At the r2SCAN on r2SCAN+rVV10 geometries level, a surface Hf atom (bonded to 6 O; 0.9 Å below the adsorbate-free surface's top heavy atom) beside reacted SiH3(NiPr2) (split into C6H16NSi (on Hf and O) and H (on Hf)) on clean monoclinic HfO2(001) surface (θ = 0.95 nm⁻²) (remark: the surface is metastable, as it has a lower form; other products may be lower) shows a ground-state partial charge on Hf from Bader analysis of 2.63 e and an atoms-in-molecules (AIM) charge on Hf with the core vacancy present and its charge counted of 2.77 e.